{"formula": "α-cristobalite SiO2(101) with 4.9 single silanols per nm²", "case": "band of the umbrella of CH3 bonded to C (mixed with the wag of CH2 bonded to C and O; 2 modes per cell) at the reacting site after the step O-H* + SiMe3(OEt) → O-SiMe2(OEt)* + CH4, 1.6 nm² cell", "xc": "r2SCAN+rVV10", "remark": "the product may have lower forms", "relative weight of the specified vibration in the band [%]": 49}
{"formula": "clean Ru(0001) surface", "case": "band of the in-plane vibration of H bonded to three Ru (mixed with the up-and-down vibration of H bonded to three Ru; the higher in wavenumber of 2 such; 3 modes per cell) at the reacting site after the step SiH3* → SiH2* + H* (earlier: SiH4 dissociates at its bond to H), computational cell 1.0 nm² in area", "xc": "r2SCAN+rVV10", "remark": "other bonds also changed, which the equation doesn't show; the product may have lower forms", "relative weight of the specified vibration in the band [%]": 76}